Computed values

Calculations on the surface reaction Mo(NH2)Cl4(ads) + H(ads) → Mo(NH2)Cl3(ads) + HCl(ads) on Mo/N-terminated β-Mo2N(001) with RPBE//rev-vdW-DF2 (remark: this method puts whole depositions too far uphill) yield a reaction energy with each species adsorbed separately of 1.28 eV.

Calculations on GaN (wurtzite), La content 8.33% of cation sites ((0001) film, -2% biaxial strain, one Ga44La4N48 SQS) with r²SCAN (remark: not checked against measurements) yield a √(C33^D/ρ) of 7.58 km s⁻¹.

With HSE06 ΔSCF on r2SCAN geometries, we obtain for the O atom (of those within 4 Å) whose 1s level changes most at interstitial H (charge -1) in InGaZnO4 in a low-density amorphous state at 5.24 g/cm³ (remark: not checked against measurements; a learned potential made the glass; some sites aren't minima in HSE06; some sites include a lasting rearrangement of the glass; most sites probably have a lower form) an intersite spread in the chemical shift of the O 1s photoelectron binding energy (1σ, 32 sites) of 0.46 eV.

With r2SCAN-D4//ωB97X-D3(BJ), we obtain for the gas-phase ion-pair formation e⁻ + EtNH2 → C2H5⁺ + NH2⁻ + e⁻ (parent molecule: ethylamine) (remark: not checked against measurements) a thermochemical threshold Eth(0 K) of 10.99 eV.

Calculations on the attack of H3PO4(aq) that breaks the Si–N bond of Si(NH2)2F-NHSiH3 (a cluster representing silicon nitride) (4 added explicit waters, c(etchant) = 1 mol/L, along the associative path) with PBE0-D3(BJ)/SMD//B3LYP-D4 (remark: this method missed its lab check; probably overstates the barrier, as another protonated group would leave first; ωB97M-V's Si-N barriers are far below those from measured etch rates) yield a Gibbs energy of activation at 25 °C taken as the largest increase from the reactants or any preceding minimum of 38.2 kJ/mol and a log10(k_Eyring/s⁻¹) per bond at 25 °C with 1 mol/L etchant of 6.1.

Calculations on the reaction [C2H5O]* + Ru(chd)(CO)3 → [C2H5O]Ru(chd)(CO)2* + CO (Ru(chd)(CO)3 = tricarbonyl(1,3-cyclohexadiene)ruthenium) at a full inhibitor layer of ethanol (bound by EtOH → C2H5O* + ½ H2; 5.7 per nm²) on clean Ru(0001) (supercell area 1.57 nm², p_gas = 10 Pa) with transition-state theory on rev-vdW-DF2//r2SCAN+rVV10 (remark: not checked against measurements; from a constrained structure, not a true saddle; the top may be a constrained point on the way into the layer; with estimated vibrations) yield a log10 of the rate constant from the adsorbed state in s⁻¹ at 250 °C of -13.8.

With PBE0-D3(BJ), we obtain for the gas-phase reaction [Rh(CO)4]2 → 2 Rh(CO)4 (remark: not checked against measurements; the dimer is a loose pair) an enthalpy of dissociation at 298 K of 156.6 kJ/mol and a reaction entropy at 298 K and 1 bar of 198 J/(mol K).

With r2SCAN+rVV10, we obtain for a rutile-type TiO2(110) slab with 0.9 HF per nm² adsorbed on its originally bare surface (lateral cell area of 1.15 nm²) (remark: sensitive to the slab's thickness) a mean net atomic charge (Bader) before modification, surface O that gains 1 added H neighbors of -1.04 e, a mean net atomic charge (Bader) after modification, surface O with 1 added H neighbors of -1.23 e, a pre-modification average O–Ti back-bond distance (bonds that remain unbroken) at surface O sites that bind 1 added H of 1.817 Å and a dbb(O–Ti), mean over intact back bonds, after modification, surface O bonded to 1 added H of 2.012 Å.

With CCSD(T)//PBE0-D3(BJ), we obtain for the gas-phase reaction Ru(PhEt)(chd) → Ru(PhEt) + chd (PhEt: ethylbenzene, chd: 1,3-cyclohexadiene) (remark: not checked against measurements) a molar enthalpy of reaction at 298 K of 379.4 kJ/mol.

With GGA-PBEsol, we obtain for the Si-terminated fluorite CoSi2(111) / 3 atomic planes of Ta-terminated rock-salt TaN(111) / Si-terminated fluorite CoSi2(111) junction (bottom-up layer order, 9:13:9 surface meshes in the common cell, largest strain 0.4%, in-plane misorientation of close-packed rows 14° between layers 1 and 2 and 14° between layers 2 and 3, crystal axes of the two leads aligned) (remark: the same calculation in r2SCAN missed its lab check; an idealized interface) an adhesion work between TaN and the top CoSi2 of 4.12 J m⁻².

With rev-vdW-DF2, we obtain for the ALD surface step MoCl5* + B* → MoCl4* + BCl* on Mo(110) with 23.2 nm⁻² of preadsorbed B (simulation cell of 1.12 nm² in the surface plane) (remark: the barrier may be too low, as DFT didn't follow the whole path; DFT didn't follow the whole path) a Mo-Cl bond length in the transition state (breaking bond) of 2.44 Å, a Cl···B distance in the TS geometry (bond making) of 2.03 Å, an imaginary frequency of the transition state (magnitude, rigid slab) of 49 1/cm, a net Bader charge on the adsorbate in the activated complex of -0.16 e and a ΔZPE‡ (forward) of -0.04 eV.

With PBEsol on r2SCAN+rVV10 geometries, we obtain for a free-standing (111) film of 5 cation layers cut from polar orthorhombic (Pca21) HfO2 (polar axis c, with 3 H2O taken up on each face per 45 Å² cell) (remark: not checked against measurements) an energy of the parent bulk crystal relative to the bulk monoclinic (P21/c) phase of 60.0 meV per cation.

With GGA-PBEsol, we obtain for TbScO3 perovskite (stress-free Pnma structure, pseudocubic axes a ≤ b ≤ c, single domain, 0 K, constant strain) a lowest principal static dielectric constant of 22.3, an intermediate principal component of the diagonalized static dielectric tensor of 25.9 and a largest eigenvalue of the static dielectric tensor of 29.9.

Calculations on the gas-phase dissociation Ni(MeCp)2⁺ → Ni(MeCp) + MeCp⁺ with ωB97M-V//ωB97X-D3(BJ) (remark: not checked against measurements; a ground state's spin is unsure) yield a dissociation energy at 0 K of 5.12 eV.

Calculations on HfCp(NMe2)3 adsorbed on bare Si0.5Ge0.5(100), with buckled dimers (p(2×2)) (non-dissociative adsorption, θ = 0.82 nm⁻²) with HSE06-D3//r2SCAN+rVV10 (remark: the same calculation in r2SCAN+rVV10 missed its lab check; partly dissociated, with a bond stretched by over 18%; one random arrangement of the alloy; at best metastable, as a reacted form is lower in r2SCAN+rVV10) yield an adsorption energy (negative if bound) of -2.39 eV.

Calculations on the complex of RuCl(CO)3 with SiH3Cl produced in the gas-phase abstraction reaction between RuCl2(CO)3 and SiH3 (S = 1/2) with PBE0-D3(BJ)//ωB97X-D3(BJ) (remark: not checked against measurements) yield an enthalpy relative to the separated reactants at 298 K of -191.2 kJ/mol.

With r2SCAN-D4//ωB97X-D3(BJ), we obtain for gaseous EtCpH (name: 1-ethylcyclopentadiene) an adiabatic ionization energy of 7.59 eV.

With GGA-PBEsol, we obtain for wurtzite-structure AlN containing 8.33 at.% zinc and 4.17 at.% vanadium relative to total cations (no applied stress, one quasirandom Al42Zn4V2N48 supercell, lowest-energy route found for polarity inversion of 48 f.u., path unconstrained) (remark: not checked against measurements) a polarization reversal barrier of 85.3 meV per formula unit.

With one-shot HSE06 on r2SCAN+rVV10 orbitals and geometries, we obtain for a free-standing (101) film of 5 cation layers cut from tetragonal (P42/nmc) ZrO2 (indexed on a 3.6 × 3.6 × 5.2 Å cell, with 1 HF taken up on each face per 45 Å² cell) (remark: not checked against measurements) a surface energy σ (mean of both faces, relative to the crystal and free HF at 0 K) of 0.39 J m⁻², a relative energy (references: bulk monoclinic P21/c and free HF, 0 K) of 208.2 meV per cation, an energy of the parent bulk crystal relative to the bulk monoclinic (P21/c) phase of 96.6 meV per cation and a ΔE per adsorbed HF with respect to the clean film (negative when adsorption is favored) of -2.176 eV.

With r²SCAN, we obtain for the Sc_{Al}–H_{i} complex in AlN (charge +1, Cs symmetry, atom: the defect's H, with 1 N as neighbours) a H...N separation to the closest acceptor toward which the N-H bond is directed of 2.14 Å, a nitrogen–nitrogen distance from the donor to the closest acceptor that its N–H bond points towards of 2.86 Å and a N-H···N angle to the nearest acceptor that the N-H bond points toward of 125 °.

With HSE, we obtain for migration of the Pd interstitial in α-quartz SiO2 (path: the lowest for long-range travel along one line, charge +1) (remark: a rival form or path lies close; the supercell may bias an open shell's anisotropy; not checked against measurements) a lowest principal value of the elastic dipole difference, saddle point minus orientation-averaged ground state (positive = expansive) of -0.8 eV, an intermediate principal component of the activation elastic dipole, saddle point minus orientation-averaged ground state (positive if it expands the crystal) of 0.0 eV and a maximum eigenvalue of the elastic dipole difference P_saddle − ⟨Pgs⟩, with ⟨ ⟩ the average over orientations (positive = expansive) of 3.6 eV.

With r2SCAN+rVV10, we obtain for Sc- and V-codoped o-ZrO2 (Pca2₁), Sc at 6.25% and V at 6.25% of the cation sublattice (stress-free, Zr28Sc2V2O64 SQS supercell, one configuration) (remark: not checked against measurements) a unit-cell edge length a of 5.298 Å, a b-axis length of 5.037 Å and a lattice constant c of 5.075 Å.

Calculations on the reaction Y-O + H2O → Y-OH + H-O of one molecule with one Y-O bond in amorphous Y2O3 (at one 3.91 Å bond picked for a low transition state, with the attacked Y bonded to 5 O, and the leaving O to 3 Y at angles of 81°, 89° and 136° to the bond) with r2SCAN+rVV10 (remark: a learned potential made the glass) yield a computed Eg(Γ) before the molecule arrives of 4.19 eV.

Calculations on the gas-phase reaction CH3C(O)CHO → OCHCO + CH3 with ωB97M(2)//PBE0-D3(BJ) (remark: not checked against measurements) yield a molar enthalpy of reaction at 298 K of 351.2 kJ/mol.